Computed values

- non-crystalline In–Ga–Zn oxide with [In]:[Ga]:[Zn] = 1:4:1, Ga atom (bonded to 4 O; 3.00 Å from the defect) at an O vacancy (charge +2; the missing O was bonded to 1 In and 2 Ga; nearest metals Ga at 2.1 Å, In at 2.1 Å, Ga at 2.6 Å, Ga at 3.0 Å and In at 3.5 Å): r2SCAN meta-GGA (remark: not checked against measurements; a learned potential made the glass; without the cell's charged background, about 0.2 eV higher per unit of positive charge; with the core hole its sign may differ) initial-state ΔBE(Ga 1s) vs. the Ga mean in the defect-free film -0.19 eV, initial-state chemical shift of the Ga 1s XPS binding energy from the same atom's defect-free value -0.04 eV
- amorphous indium gallium oxide with an atomic In:Ga ratio of 1:5, Ga atom (bonded to 4 O; 3.46 Å from the defect) at interstitial H (charge -1; as H on metal; nearest metals Ga at 1.5 Å, In at 2.3 Å, Ga at 2.3 Å, Ga at 3.5 Å and Ga at 3.5 Å): r2SCAN meta-GGA (remark: not checked against measurements; a learned potential made the glass; usually not the lowest form at this charge; includes a lasting rearrangement of the glass; without the cell's charged background, about 0.2 eV higher per unit of positive charge; with the core hole its sign may differ) initial-state ΔBE(Ga 1s) vs. the Ga mean in the defect-free film -0.32 eV, initial-state chemical shift of the Ga 1s XPS binding energy from the same atom's defect-free value -0.18 eV
- amorphous gallium zinc oxide with an atomic Ga:Zn ratio of 1:1, Ga atom (bonded to 4 O; 3.00 Å from the defect) at an O vacancy holding two H (charge 0; as two H on metals; the missing O was bonded to 2 Ga and 1 Zn; nearest metals Ga at 1.8 Å, Ga at 2.1 Å, Zn at 2.1 Å, Ga at 3.5 Å and Zn at 3.7 Å): r2SCAN meta-GGA (remark: not checked against measurements; a learned potential made the glass; with the core hole its sign may differ) initial-state ΔBE(Ga 1s) vs. the Ga mean in the defect-free film -0.09 eV, initial-state chemical shift of the Ga 1s XPS binding energy from the same atom's defect-free value 0.06 eV
- amorphous In-Ga-Zn oxide (In:Ga:Zn = 3:2:1), Ga atom (bonded to 4 O; 3.49 Å from the defect) at an O vacancy (charge +2; the missing O was bonded to 1 In, 1 Ga and 1 Zn; nearest metals Ga at 2.2 Å, In at 2.5 Å, Zn at 2.6 Å, In at 3.1 Å and Ga at 3.5 Å): r2SCAN meta-GGA (remark: not checked against measurements; a learned potential made the glass; without the cell's charged background, about 0.2 eV higher per unit of positive charge; with the core hole its sign may differ) initial-state ΔBE(Ga 1s) vs. the Ga mean in the defect-free film 0.53 eV, initial-state chemical shift of the Ga 1s XPS binding energy from the same atom's defect-free value 0.28 eV
- amorphous gallium zinc oxide with an atomic Ga:Zn ratio of 2:1, Ga atom (neighbours O at 1.80, 1.81, 1.86 and 1.89 Å; nearest metal Ga at 2.96 Å), no defects, quench #4: r2SCAN meta-GGA (remark: not checked against measurements; a learned potential made the glass) initial-state ΔBE(Ga 1s) vs. the Ga mean in the defect-free film -0.06 eV
- amorphous indium gallium oxide with an atomic In:Ga ratio of 1:2, Ga atom (bonded to 5 O; 3.18 Å from the defect) at interstitial H (charge -1; as H on metal; nearest metals Ga at 1.6 Å, Ga at 2.0 Å, Ga at 2.9 Å, Ga at 3.0 Å and In at 3.1 Å): r2SCAN meta-GGA (remark: not checked against measurements; a learned potential made the glass; usually not the lowest form at this charge; without the cell's charged background, about 0.2 eV higher per unit of positive charge; with the core hole its sign may differ) initial-state ΔBE(Ga 1s) vs. the Ga mean in the defect-free film 0.10 eV, initial-state chemical shift of the Ga 1s XPS binding energy from the same atom's defect-free value -0.33 eV
- amorphous Ga2O3, Ga atom (bonded to 4 O; to 5 O without the defect; 2.67 Å from the defect) at interstitial H (charge +1; as a hydroxyl; nearest metals Ga at 2.3 Å, Ga at 2.4 Å, Ga at 2.7 Å, Ga at 2.7 Å and Ga at 3.0 Å): r2SCAN meta-GGA (remark: not checked against measurements; a learned potential made the glass; without the cell's charged background, about 0.2 eV higher per unit of positive charge; with the core hole its sign may differ) initial-state ΔBE(Ga 1s) vs. the Ga mean in the defect-free film 0.17 eV, initial-state chemical shift of the Ga 1s XPS binding energy from the same atom's defect-free value 0.20 eV
- amorphous gallium zinc oxide with an atomic Ga:Zn ratio of 5:1, Ga atom (bonded to 4 O; 3.81 Å from the defect) at interstitial H (charge -1; as H on metal; nearest metals Ga at 1.5 Å, Zn at 2.1 Å, Ga at 2.5 Å, Ga at 2.8 Å and Ga at 2.9 Å): r2SCAN meta-GGA (remark: not checked against measurements; a learned potential made the glass; usually not the lowest form at this charge; without the cell's charged background, about 0.2 eV higher per unit of positive charge; with the core hole its sign may differ) initial-state ΔBE(Ga 1s) vs. the Ga mean in the defect-free film -0.29 eV, initial-state chemical shift of the Ga 1s XPS binding energy from the same atom's defect-free value 0.05 eV
- non-crystalline In–Ga–Zn oxide with [In]:[Ga]:[Zn] = 2:3:1, Ga atom (neighbours O at 1.84, 1.84 and 1.86 Å; H at 1.67 Å; nearest metal Ga at 3.01 Å; 1.67 Å from the defect) at interstitial H (charge -1; as H on metal; nearest metals Ga at 1.7 Å, Zn at 1.7 Å, Ga at 2.5 Å, In at 3.5 Å and In at 3.6 Å): r2SCAN meta-GGA (remark: not checked against measurements; a learned potential made the glass; usually not the lowest form at this charge; includes a lasting rearrangement of the glass; without the cell's charged background, about 0.2 eV higher per unit of positive charge; with the core hole its sign may differ) initial-state ΔBE(Ga 1s) vs. the Ga mean in the defect-free film 0.29 eV, initial-state chemical shift of the Ga 1s XPS binding energy from the same atom's defect-free value 0.22 eV
- amorphous indium gallium oxide with an atomic In:Ga ratio of 1:1, Ga atom (bonded to 4 O; 3.45 Å from the defect) at interstitial H (charge -1; as a hydroxyl; nearest metals Ga at 2.3 Å, Ga at 2.6 Å, In at 2.6 Å, In at 2.9 Å and Ga at 3.1 Å): r2SCAN meta-GGA (remark: not checked against measurements; a learned potential made the glass; metals trap two of the electrons, and in HSE06 such forms are almost never as stable as charge +1; includes a lasting rearrangement of the glass; without the cell's charged background, about 0.2 eV higher per unit of positive charge; with the core hole its sign may differ) initial-state ΔBE(Ga 1s) vs. the Ga mean in the defect-free film 0.35 eV, initial-state chemical shift of the Ga 1s XPS binding energy from the same atom's defect-free value 0.11 eV
- non-crystalline In–Ga–Zn oxide with [In]:[Ga]:[Zn] = 1:2:1, Ga atom (neighbours O at 1.91, 1.95, 2.00 and 2.06 Å; H at 1.67 Å; nearest metal Zn at 2.90 Å; 1.67 Å from the defect) at an O vacancy holding two H (charge +2; as one H on metal and a hydroxyl; the missing O was bonded to 1 In, 1 Ga and 1 Zn; nearest metals Zn at 1.9 Å, Ga at 2.1 Å, In at 2.9 Å, Ga at 3.3 Å and Ga at 3.3 Å): r2SCAN meta-GGA (remark: not checked against measurements; a learned potential made the glass; without the cell's charged background, about 0.2 eV higher per unit of positive charge; with the core hole its sign may differ) initial-state ΔBE(Ga 1s) vs. the Ga mean in the defect-free film 0.44 eV, initial-state chemical shift of the Ga 1s XPS binding energy from the same atom's defect-free value 0.17 eV
- amorphous gallium zinc oxide with an atomic Ga:Zn ratio of 1:5, Ga atom (bonded to 4 O; 3.84 Å from the defect) at interstitial H (charge +1; as a hydroxyl; nearest metals Zn at 2.5 Å, Zn at 2.6 Å, Zn at 2.6 Å, Zn at 2.7 Å and Zn at 2.7 Å): r2SCAN meta-GGA (remark: not checked against measurements; a learned potential made the glass; includes a lasting rearrangement of the glass; without the cell's charged background, about 0.2 eV higher per unit of positive charge; with the core hole its sign may differ) initial-state ΔBE(Ga 1s) vs. the Ga mean in the defect-free film -0.21 eV, initial-state chemical shift of the Ga 1s XPS binding energy from the same atom's defect-free value 0.02 eV
- amorphous In-Ga oxide (In:Ga = 2:1), Ga atom (bonded to 5 O; 3.81 Å from the defect) at an O vacancy holding one H (charge +1; as H on metal; the missing O was bonded to 4 In; nearest metals In at 2.0 Å, In at 2.2 Å, In at 2.3 Å, In at 2.6 Å and In at 3.6 Å): r2SCAN meta-GGA (remark: not checked against measurements; a learned potential made the glass; without the cell's charged background, about 0.2 eV higher per unit of positive charge; with the core hole its sign may differ) initial-state ΔBE(Ga 1s) vs. the Ga mean in the defect-free film -0.13 eV, initial-state chemical shift of the Ga 1s XPS binding energy from the same atom's defect-free value 0.08 eV